We ran DFT-r2SCAN on aluminate sodalite Al6Ca4O12Te and found that its modulus of rigidity is 31 GPa and its modulus of elasticity in tension is 83 GPa.
We ran r²SCAN+rVV10 on Cs2F4OTe (Cmcm) and found that its modulus of rigidity is 12 GPa and its modulus of elasticity in tension is 32 GPa.
When Pd4Ag3 (Immm) is calculated with DFT-r2SCAN, the modulus of rigidity is 48 GPa and the modulus of elasticity in tension is 129 GPa.
When Al7InN8 (Cm) is calculated with DFT-r2SCAN, the modulus of rigidity is 117 GPa and the modulus of elasticity in tension is 293 GPa.
We ran DFT-r2SCAN on In7AlSb8 (F-43m) and found that its modulus of rigidity is 24 GPa and its modulus of elasticity in tension is 60 GPa.
We ran DFT (LDA) on WMo3 (Fm-3m) and found that its modulus of rigidity is 136 GPa and its modulus of elasticity in tension is 356 GPa.
When BrCa4HN2 (R-3m) is calculated with DFT-r2SCAN, the modulus of rigidity is 40 GPa and the modulus of elasticity in tension is 98 GPa.
We ran DFT-r2SCAN on orthorhombic perovskite dysprosium cobaltate and found that its modulus of rigidity is 109 GPa and its modulus of elasticity in tension is 281 GPa.
We ran DFT-r2SCAN on Ag2SnTe2S (Cmc21) and found that its modulus of rigidity is 13 GPa and its modulus of elasticity in tension is 35 GPa.
We ran DFT-r2SCAN on As2PPt4Sr2 (I-4m2) and found that its modulus of rigidity is 26 GPa and its modulus of elasticity in tension is 72 GPa.
We ran r²SCAN+rVV10 on K5Bi4 (C2/m) and found that its modulus of rigidity is 9 GPa and its modulus of elasticity in tension is 22 GPa.
We ran r²SCAN+rVV10 on Ca3EuO4 (R-3m) and found that its modulus of rigidity is 79 GPa and its modulus of elasticity in tension is 193 GPa.
We ran DFT-PBEsol on Co2U (Fd-3m) and found that its modulus of rigidity is 81 GPa and its modulus of elasticity in tension is 218 GPa.
We ran r²SCAN+rVV10 on Ta2Mo (I4/mmm) and found that its modulus of rigidity is 61 GPa and its modulus of elasticity in tension is 167 GPa.
When CoFeMnNi (F-43m) is calculated with DFT-r2SCAN, the modulus of rigidity is 101 GPa and the modulus of elasticity in tension is 253 GPa. Measurements on CoFeMnNi (Fm-3m) find a shear modulus of 77 GPa (polycrystal).
We ran r²SCAN+rVV10 on CoGaZr (P-62m) and found that its modulus of rigidity is 75 GPa and its modulus of elasticity in tension is 192 GPa.
When roemerite (Fe3(SO4)4·14H2O) is calculated with r²SCAN+rVV10, the modulus of rigidity is 12 GPa and the modulus of elasticity in tension is 33 GPa.
We ran DFT-r2SCAN on Y4CN (R-3m) and found that its modulus of rigidity is 30 GPa and its modulus of elasticity in tension is 80 GPa.
When Lu4N5Ti (Immm) is calculated with DFT-r2SCAN, the modulus of rigidity is 161 GPa and the modulus of elasticity in tension is 381 GPa.
When CoPt4 (I4/mmm) is calculated with DFT-r2SCAN, the modulus of rigidity is 84 GPa and the modulus of elasticity in tension is 226 GPa.
We ran DFT-r2SCAN on Ni8Si2Zn (Immm) and found that its modulus of rigidity is 80 GPa and its modulus of elasticity in tension is 211 GPa.
When CDyMn2Si (Cmcm) is calculated with DFT-r2SCAN, the modulus of rigidity is 88 GPa and the modulus of elasticity in tension is 213 GPa.
We ran r²SCAN+U+rVV10 on CoGa2O4 (Fd-3m) and found that its modulus of rigidity is 81 GPa and its modulus of elasticity in tension is 213 GPa.
We ran r²SCAN+rVV10 on Na2HgPb (Cmcm) and found that its modulus of rigidity is 12 GPa and its modulus of elasticity in tension is 31 GPa.
When Sc3Cu (Pnma) is calculated with r²SCAN+rVV10, the modulus of rigidity is 37 GPa and the modulus of elasticity in tension is 94 GPa.
When N4TiZr3 (Pm-3m) is calculated with DFT-r2SCAN, the modulus of rigidity is 165 GPa and the modulus of elasticity in tension is 409 GPa.
When CN7Ti8 (Fm-3m) is calculated with DFT-r2SCAN, the modulus of rigidity is 202 GPa and the modulus of elasticity in tension is 494 GPa.
When Ag4In3LaO32Se8 (C2/m) is calculated with DFT-r2SCAN, the modulus of rigidity is 16 GPa and the modulus of elasticity in tension is 42 GPa.
We ran DFT-r2SCAN on Ga4In2O9 (P-3c1) and found that its modulus of rigidity is 84 GPa and its modulus of elasticity in tension is 223 GPa.
When Ca2Pd6Sb (R-3m) is calculated with DFT-r2SCAN, the modulus of rigidity is 36 GPa and the modulus of elasticity in tension is 98 GPa.
We ran r²SCAN+U+rVV10 on Ni(NO3)2·2H2O (P21/c) and found that its modulus of rigidity is 21 GPa and its modulus of elasticity in tension is 53 GPa.
When BaCdP (C2/m) is calculated with DFT-r2SCAN, the modulus of rigidity is 19 GPa and the modulus of elasticity in tension is 51 GPa.